| Compound | System | Functional | Remark | Result |
|---|---|---|---|---|
| rutile TiO2 | (101) film at -1% biaxial strain, space group P21/c, the ideal rutile cell's axes, single domain at 0 K and fixed strain | PBEsol | the same calculation in r2SCAN+rVV10 missed its lab check; functionals disagree over twofold along one direction; undoped rutile TiO2 comes out much too soft | average static dielectric constant 423; out-of-plane static dielectric constant 710; static relative permittivity along the a axis 327; b-axis static dielectric constant 274; c-axis static dielectric constant 670 |
| gas-phase dissociative ionization e⁻ + Ta(NtBu)(NEt2)3 → Ta(NtBu)(NEt2)2 + NEt2⁺ (rearranged) + 2 e⁻ | - | ωB97M-V//ωB97X-D3(BJ) | not checked against measurements | 0 K thermochemical limit for the reaction 9.08 eV |
| the reaction Sc(Me-amd)* → Sc* + Me-amd* on Al/Sc-terminated Al3Sc(111) | Me-amd: N,N'-dimethylacetamidinate | rev-vdW-DF2 | this method puts whole depositions too far uphill | energy of reaction with all species adsorbed separately 0.98 eV |
| dissociation of adsorbed AlHCl2 into adsorbed AlHCl and Cl on Mo(110) | - | harmonic transition-state theory on rev-vdW-DF2 | this method missed its lab check on barriers; no saddle was found on the path | log10 of the forward rate coefficient in s⁻¹ at 200 °C 13.0; log10 of the forward rate coefficient in s⁻¹ at 300 °C 13.1; log10 of the forward rate coefficient in s⁻¹ at 400 °C 13.1; log10 of the reverse reaction rate per site in s⁻¹ at unit coverages and 300 °C 6.7; base-10 logarithm of the reactive sticking coefficient at 300 °C 0.0 |